First-principles data

## amorphous In-Ga-Zn oxide (In:Ga:Zn = 3:1:2), O atom (of a hydroxyl; neighbours Zn at 2.01 Å (which has 5 O), Zn at 2.04 Å (4 O), Zn at 2.08 Å (5 O); H at 1.007 Å; 1.01 Å from the defect) at interstitial H (charge +1; as a hydroxyl; nearest metals Zn at 2.3 Å, Zn at 2.3 Å, Zn at 2.5 Å, In at 2.6 Å and In at 2.7 Å)
HSE06 ΔSCF on r²SCAN geometries results
remark: a learned potential made the glass; without the cell's charged background, about 0.2 eV higher per unit of positive charge
O 1s core-level shift (CLS) from the mean O binding energy in the pristine film: 0.74 eV

## rhombohedral perovskite LaAlO3, V_La defect, charge -3, atom: O with 2 Al at 1.86 to 1.87 Å and 3 La at 2.59 to 2.66 Å, 2.7 Å from the defect
r²SCAN ΔSCF results
remark: such values missed their lab check
change in oxygen 1s binding energy from its perfect-crystal value: -0.59 eV
O 1s BE shift due to initial-state effects, relative to the perfect lattice: -0.69 eV
final-state term of the O 1s CLS (referenced to the defect-free bulk): 0.10 eV

## baddeleyite-type HfO2, V_O defect, charge +2, on the O site with 3 Hf at 2.04 to 2.14 Å, atom: O with 4 Hf at 2.08 to 2.40 Å, 2.1 Å from the defect
r²SCAN ΔSCF results
remark: such values missed their lab check
O 1s binding energy shift with respect to the corresponding site in the pristine bulk: 0.88 eV
O 1s core-level shift with respect to the site-averaged pristine bulk value: 1.13 eV
initial-state term of ΔEB(O 1s) (defective minus perfect crystal, same site): 0.94 eV
final-state term of the O 1s CLS (referenced to the equivalent site in the defect-free bulk): -0.06 eV

## hydroxylated α-Al2O3(0001), with 15.3 bridging OH per nm², O atom (in a molecule with no bond to the surface; bonded to H and C; accepting 2 H bonds from O, donating an H bond to O) of intact adsorbed MeOH, coverage 0.73 per nm²
r²SCAN ΔSCF on r²SCAN+rVV10 geometries results
remark: not checked against measurements
ΔBE(O 1s) vs. O bonded to H and C in MeOH(g): -2.25 eV
initial-state part of the O 1s shift (relative to O bonded to H and C in gaseous MeOH): -0.67 eV
final-state (screening) part of the O 1s shift (relative to O bonded to H and C in gaseous MeOH): -1.58 eV

## amorphous InGaZnO4, O atom (of a hydroxyl; neighbours Zn at 2.04 Å (which has 4 O), Zn at 2.09 Å (5 O), In at 2.15 Å (6 O); H at 0.987 Å; 0.99 Å from the defect) at interstitial H (charge +1; as a hydroxyl; nearest metals Zn at 2.4 Å, Zn at 2.5 Å, Zn at 2.6 Å, In at 2.7 Å and Zn at 2.9 Å)
HSE06 ΔSCF on r²SCAN geometries results
remark: a learned potential made the glass; includes a lasting rearrangement of the glass; without the cell's charged background, about 0.2 eV higher per unit of positive charge
O 1s core-level shift (CLS) from the mean O binding energy in the pristine film: 1.50 eV

## amorphous indium gallium zinc oxide with an atomic ratio of In:Ga:Zn = 1:2:1, O atom (neighbours Ga at 1.82 Å (which has 4 O), Zn at 1.97 Å (4 O), In at 2.15 Å (6 O); 2.62 Å from the defect) at an O vacancy holding one H (charge -1; as H on metal; the missing O was bonded to 1 In, 1 Ga and 1 Zn; nearest metals In at 2.0 Å, Zn at 2.1 Å, Ga at 2.6 Å, Ga at 3.2 Å and Zn at 3.5 Å)
r²SCAN ΔSCF results
remark: not checked against measurements; a learned potential made the glass; metals trap two of the electrons, and in HSE06 such forms are almost never as stable as charge +1; includes a lasting rearrangement of the glass; without the cell's charged background, about 0.2 eV higher per unit of positive charge
O 1s core-level shift (CLS) from the mean O binding energy in the pristine film: -0.09 eV

## bixbyite In2O3 (space group Ia-3), Na on In's site, charge -2, on the In site with 6 O at 2.18 Å, atom: O with 3 In at 2.07 to 2.16 Å and 1 Na at 2.34 Å, 2.3 Å from the defect
HSE06 ΔSCF on r²SCAN geometries results
remark: such values missed their lab check
change in oxygen 1s binding energy from its perfect-crystal value: -1.30 eV

## amorphous HfO2 on amorphous SiO2, O atom (bonded to 3 Hf at 1.99 to 2.07 Å; 3.7 Å from the defect's centre; 3.3 Å into the amorphous HfO2 from the interface) at an O vacancy (charge 0; 5.5 Å into the amorphous HfO2 from the interface) in a stack
HSE06 ΔSCF results
remark: atoms' shifts narrowly missed their lab check; one small model of the interface
ΔEB(O 1s) referenced to the average line position inside the a-HfO2 layer without the defect: -0.39 eV

## Ti3AlC(001)/m-HfO2(001)/Ti3AlC(001) MIM structure, O atom (bonded to 3 Hf at 2.04 to 2.24 Å; 4.7 Å into the monoclinic HfO2(001) from the electrode's outer plane) in a stack
PBEsol ΔSCF on r²SCAN geometries results
remark: atoms' shifts narrowly missed their lab check; one small model of the interface; the stack's own moments are left out; the shift's zero is unsure by a few tenths of an eV
O 1s core-electron binding energy shift (ΔCEBE), zeroed at the mean 3 to 5.5 Å from the metal in the monoclinic HfO2(001) layer: -0.18 eV
initial-state contribution to the O 1s core-level shift relative to the mean line position 3 to 5.5 Å from the metal in monoclinic HfO2(001): -0.23 eV
O 1s binding-energy shift due to final-state screening, relative to the mean line in the monoclinic HfO2(001) at distances of 3 to 5.5 Å from the metal: 0.05 eV

## TiN(001)/amorphous HfO2/TiN(001) with an excess of 5.2 O atoms nm⁻², O atom (bonded to 3 Hf at 2.03 to 2.23 Å; 2.6 Å from the defect's centre; 4.5 Å into the amorphous HfO2 from the electrode's outer plane) at an O vacancy (4.2 Å into the amorphous HfO2 from the electrode's outer plane) in a stack
r²SCAN ΔSCF results
remark: atoms' shifts narrowly missed their lab check; one small model of the interface; the stack has a lower, rebuilt form; includes a wider rearrangement of the stack; atoms move off their sites; the defect has rebonded away from its first site
change in the same atom's O 1s binding energy on introducing the defect: 1.00 eV

## low quartz (SiO2), Sn_Si-V_O, charge 0, atom: O with 1 Si at 1.60 Å and 1 Sn at 1.97 Å, 2.0 Å from the defect
HSE06 ΔSCF on r²SCAN geometries results
remark: such values missed their lab check
change in oxygen 1s binding energy from its perfect-crystal value: -1.27 eV

## amorphous HfO2 and amorphous SiO2 between TiN(001) electrodes with 1.7 more O per nm², added O atom (bonded to 6 Ti at 2.14 to 2.23 Å; 4.2 Å into the electrode from the electrode's outer plane against the amorphous HfO2) at O on N's site (4.2 Å into the electrode from the electrode's outer plane against the amorphous HfO2) in a stack
PBEsol ΔSCF on r²SCAN geometries results
remark: atoms' shifts narrowly missed their lab check; one small model of the interface; the shift's zero is unsure by a few tenths of an eV; includes this model's interface dipole
O 1s binding energy minus its average over sites 3 to 5.5 Å from the metal in amorphous HfO2 without the defect: 0.24 eV
initial-state term of ΔEB(O 1s) relative to the mean EB at 3–5.5 Å from the metal in defect-free amorphous HfO2: 1.03 eV
final-state (screening) contribution to the O 1s binding-energy shift with respect to the mean peak position 3–5.5 Å from the metal in amorphous HfO2 without the defect: -0.79 eV

## SiO2 on Si(110), O atom (bonded to 2 Si at 1.62 to 1.63 Å with an angle of 146°; 5.5 Å into the amorphous SiO2 from the interface) in a stack
r²SCAN ΔSCF on HSE06 geometries results
remark: atoms' shifts narrowly missed their lab check; one small model of the interface
EB − ⟨EB⟩ for O 1s (average taken inside the amorphous SiO2): 0.14 eV

## Ru(0001), with a quarter layer of O in hcp hollows (2×2), O atom (bonded to C and Hf; one of 2 alike) of intact adsorbed Hf(OMe)4, coverage 0.99 per nm²
RPBE ΔSCF on r²SCAN+rVV10 geometries results
remark: not checked against measurements
core-level O 1s binding-energy shift (relative to O bonded to C and Hf in gaseous Hf(OMe)4, after adding the adsorbate-free surface's work function): -0.67 eV

## amorphous ZrO2/amorphous Al2O3 heterostructure, O atom (bonded to 1 Al at 1.86 Å and 2 Zr at 2.05 to 2.13 Å; 2.9 Å from the defect's centre; 1.6 Å into the amorphous ZrO2 from the interface) at an O vacancy (charge +1; spin moment 1 μB; 3.1 Å into the amorphous ZrO2 from the interface) in a stack
r²SCAN ΔSCF on HSE06 geometries results
remark: atoms' shifts narrowly missed their lab check; one small model of the interface; the mean of any spin-split line; includes a wider rearrangement of the stack
ΔEB(O 1s) referenced to the average line position inside the a-ZrO2 layer without the defect: 0.96 eV

## amorphous Si3N4 with 4.3 F and 4.3 NH per nm², O atom (in OH; bonded to H, and to Si of the surface; accepting an H bond from N) of reacted H2O (split into OH (on Si) and H (on N)), areal coverage of 0.86 per square nanometer
HSE06 ΔSCF on r²SCAN+rVV10 geometries results
remark: not checked against measurements; one small patch, and a learned potential made the glass; the surface is metastable, as it has a lower form; other products may be lower
shift in O 1s core ionisation energy relative to oxygen attached to 2 H in H2O gas: -1.26 eV

## monoclinic ZrO2, Ge_Zr-F_i, charge -1, on the O site with 3 Zr at 2.05 to 2.16 Å, atom: O with 1 Ge at 1.83 Å and 3 Zr at 2.26 to 2.44 Å, 1.8 Å from the defect
HSE06 ΔSCF on r²SCAN geometries results
remark: such values missed their lab check
O 1s binding energy shift with respect to the corresponding site in the pristine bulk: 0.55 eV
O 1s core-level shift with respect to the site-averaged pristine bulk value: 0.80 eV

## amorphous indium gallium zinc oxide with an atomic ratio of In:Ga:Zn = 10:1:1, O atom (neighbours In at 2.13 Å (which has 5 O), In at 2.16 Å (5 O), In at 2.28 Å (6 O), In at 2.42 Å (5 O); 2.72 Å from the defect) at an O vacancy (charge 0; the missing O was bonded to 4 In; nearest metals In at 1.9 Å, In at 2.1 Å, In at 2.3 Å, In at 2.3 Å and In at 3.4 Å)
LAK ΔSCF on r²SCAN geometries results
remark: not checked against measurements; a learned potential made the glass
O 1s core-level shift (CLS) from the mean O binding energy in the pristine film: 0.06 eV

## ordered Hf0.5Zr0.5O2 (space group Pc, #7), Al_Hf-Al_Hf, polar orthorhombic phase, Hf and Zr in alternate (001) planes, charge -2, atom: O with 1 Al at 1.85 Å and 2 Zr at 2.01 to 2.15 Å, 1.9 Å from the defect
PBEsol ΔSCF on r²SCAN geometries results
remark: such values missed their lab check
O 1s binding energy shift with respect to the corresponding site in the pristine bulk: -1.06 eV
O 1s core-level shift with respect to the site-averaged pristine bulk value: -0.83 eV

## amorphous indium zinc oxide with an atomic In:Zn ratio of 1:1, O atom (of a hydroxyl; neighbours In at 2.12 Å (which has 5 O), In at 2.18 Å (5 O); H at 0.978 Å; 0.98 Å from the defect) at an O vacancy holding two H (charge +2; as one H on metal and a hydroxyl; the missing O was bonded to 3 In and 1 Zn; nearest metals Zn at 1.9 Å, In at 2.2 Å, In at 2.2 Å, In at 2.7 Å and Zn at 3.3 Å)
LAK ΔSCF on r²SCAN geometries results
remark: a learned potential made the glass; the structure isn't a minimum in HSE06; without the cell's charged background, about 0.2 eV higher per unit of positive charge
O 1s core-level shift (CLS) from the mean O binding energy in the pristine film: 1.50 eV

## orthorhombic Hf0.5Zr0.5O2(100) film on an amorphous SiO2 substrate, O atom (bonded to 2 Zr at 2.02 to 2.23 Å and 1 Hf at 2.11 Å; 3.0 Å from the defect's centre; 1.8 Å into the orthorhombic Hf0.5Zr0.5O2 from the interface) at an O vacancy (charge 0; 0.3 Å into the orthorhombic Hf0.5Zr0.5O2 from the interface) in a stack
PBEsol ΔSCF on HSE06 geometries results
remark: atoms' shifts narrowly missed their lab check; one small model of the interface; the alloy is an ordered stand-in
core-level O 1s binding-energy shift (relative to the mean line inside the orthorhombic Hf0.5Zr0.5O2 without the defect): -0.08 eV
initial-state part of the O 1s shift (relative to the mean line inside the orthorhombic Hf0.5Zr0.5O2 without the defect): -0.07 eV
final-state (screening) component of the O 1s binding-energy shift with respect to the mean peak position inside the orthorhombic Hf0.5Zr0.5O2 without the defect: -0.01 eV

## amorphous indium gallium zinc oxide with an atomic ratio of In:Ga:Zn = 1:1:2, O atom (neighbours Zn at 1.88 Å (which has 4 O), Zn at 1.90 Å (4 O), In at 2.13 Å (5 O); 3.12 Å from the defect) at an O vacancy holding one H (charge -1; as H on metal; the missing O was bonded to 1 In, 1 Ga and 2 Zn; nearest metals Zn at 2.1 Å, In at 2.3 Å, Zn at 2.3 Å, Ga at 2.5 Å and Ga at 3.4 Å)
LAK ΔSCF on r²SCAN geometries results
remark: not checked against measurements; a learned potential made the glass; metals trap two of the electrons, and in HSE06 such forms are almost never as stable as charge +1; includes a lasting rearrangement of the glass; without the cell's charged background, about 0.2 eV higher per unit of positive charge
O 1s core-level shift (CLS) from the mean O binding energy in the pristine film: -0.92 eV

## amorphous indium gallium zinc oxide with an atomic ratio of In:Ga:Zn = 3:1:1, O atom (of those within 4 Å) whose 1s level changes most at an O vacancy holding one H (charge -1; with two electrons trapped on metals)
HSE06 ΔSCF on r²SCAN geometries results
remark: not checked against measurements; a learned potential made the glass; without the cell's charged background, about 0.2 eV higher per unit of positive charge; most sites may ionize in a larger cell; some sites include a lasting rearrangement of the glass; most sites are probably less stable than at charge +1
ΔEB(O 1s) relative to the O average in the defect-free film (mean of 9 sites): -0.50 eV
Eb(O 1s, lowest of 9 sites) − Eb(O 1s, defect-free film mean): -1.44 eV
ΔBE(O 1s) relative to the O mean in the defect-free film (max of 9 sites): 0.32 eV

## non-crystalline Al2O3 on (11-20)-oriented ZnO, O atom (bonded to 4 Zn at 1.97 to 1.98 Å; 5.6 Å into the ZnO from the interface) in a stack
HSE06 ΔSCF results
remark: atoms' shifts narrowly missed their lab check; one small model of the interface
core-level shift (CLS) of O 1s from its mean binding energy at interior sites of the ZnO: -0.01 eV

## amorphous indium zinc oxide with an atomic In:Zn ratio of 1:3, O atom (of a hydroxyl; neighbours Zn at 1.96 Å (which has 4 O), In at 2.13 Å (6 O); H at 0.966 Å; 0.97 Å from the defect) at interstitial H (charge -1; as a hydroxyl; nearest metals Zn at 2.4 Å, In at 2.5 Å, Zn at 2.6 Å, In at 2.6 Å and Zn at 2.8 Å)
HSE06 ΔSCF on r²SCAN geometries results
remark: a learned potential made the glass; metals trap two of the electrons, and in HSE06 such forms are almost never as stable as charge +1; includes a lasting rearrangement of the glass; without the cell's charged background, about 0.2 eV higher per unit of positive charge
O 1s core-level shift (CLS) from the mean O binding energy in the pristine film: 1.29 eV

## amorphous Al2O3/amorphous InGaZnO4 heterostructure, O atom (bonded to 1 Al at 1.81 Å and 2 In at 2.02 to 2.15 Å; 1.9 Å into the amorphous InGaZnO4 from the interface) in a stack
r²SCAN ΔSCF on HSE06 geometries results
remark: atoms' shifts narrowly missed their lab check; one small model of the interface
EB − ⟨EB⟩ for O 1s (average taken inside the amorphous InGaZnO4): -1.07 eV

## amorphous indium gallium zinc oxide with an atomic ratio of In:Ga:Zn = 2:1:1, O atom (of a hydroxyl; neighbours Ga at 1.89 Å (which has 4 O), Zn at 2.17 Å (5 O), In at 2.19 Å (5 O); H at 1.012 Å; 1.01 Å from the defect) at interstitial H (charge +1; as a hydroxyl; nearest metals Ga at 2.5 Å, In at 2.6 Å, In at 2.6 Å, Zn at 2.8 Å and In at 2.9 Å)
r²SCAN ΔSCF results
remark: a learned potential made the glass; without the cell's charged background, about 0.2 eV higher per unit of positive charge
O 1s core-level shift (CLS) from the mean O binding energy in the pristine film: 1.55 eV

## amorphous indium gallium zinc oxide with an atomic ratio of In:Ga:Zn = 1:3:2, O atom (neighbours Ga at 1.81 Å (which has 4 O), Zn at 1.93 Å (4 O), In at 2.09 Å (5 O)), quenched, defect-free, sample ID 4
r²SCAN ΔSCF results
remark: not checked against measurements; a learned potential made the glass
O 1s core-level shift (CLS) from the mean O binding energy in the pristine film: -0.23 eV

## orthorhombic Hf0.5Zr0.5O2 MIM structure with W(001) electrodes, O atom (bonded to 1 W at 2.00 Å and 3 Zr at 2.12 to 2.44 Å; 1.9 Å into the orthorhombic Hf0.5Zr0.5O2 from the electrode's outer plane that the polarization points away from) in a stack
r²SCAN ΔSCF results
remark: atoms' shifts narrowly missed their lab check; one small model of the interface; the shift's zero is unsure by a few tenths of an eV
O 1s BE shift (vs. mean line in orthorhombic Hf0.5Zr0.5O2, 3–5.5 Å from the metal): -0.37 eV

## adsorbate-free (111) surface of CoSi2 with Si/Co/Si as its top three atomic layers, O atom (in C4H10AlO; bonded to C and Al, and to Si of the surface) of reacted AlMe2(OiPr) (split into C4H10AlO (on Co and Si) and CH3 (on Si)), areal coverage of 0.91 per square nanometer
RPBE ΔSCF on r²SCAN+rVV10 geometries results
remark: not checked against measurements; other products may be lower
core-level O 1s binding-energy shift (relative to O bonded to C and Al in gaseous AlMe2(OiPr), after adding the adsorbate-free surface's work function): 0.73 eV

## amorphous indium gallium zinc oxide with an atomic ratio of In:Ga:Zn = 4:2:3, O atom (neighbours Ga at 1.92 Å (which has 4 O), Zn at 1.96 Å (3 O), Zn at 2.00 Å (4 O), Zn at 2.13 Å (4 O); 2.62 Å from the defect) at an O vacancy holding one H (charge +1; as H on metal; the missing O was bonded to 2 In and 2 Zn; nearest metals In at 2.0 Å, Zn at 2.2 Å, In at 2.3 Å, Zn at 2.6 Å and In at 3.4 Å)
LAK ΔSCF on r²SCAN geometries results
remark: not checked against measurements; a learned potential made the glass; without the cell's charged background, about 0.2 eV higher per unit of positive charge
O 1s core-level shift (CLS) from the mean O binding energy in the pristine film: 0.53 eV

## amorphous Al2O3/amorphous SiO2 heterostructure, O atom (bonded to 2 Si at 1.55 to 1.68 Å with an angle of 146°; 2.4 Å from the defect's centre; 6.4 Å into the amorphous SiO2 from the interface) at an O vacancy (charge +2; 5.9 Å into the amorphous SiO2 from the interface) in a stack
r²SCAN ΔSCF on HSE06 geometries results
remark: atoms' shifts narrowly missed their lab check; one small model of the interface; a final state kept from drawing electrons into an empty level; includes this model's interface dipole
ΔEB(O 1s) referenced to the average line position inside the a-Al2O3 layer without the defect: 3.95 eV